When SiSn (space group I-4m2, no. 119) is calculated with PBE (remark: doubtful), the D(E) averaged from about 0.2 eV below to about 0.2 eV above E_F is 0.087 states/eV per atom.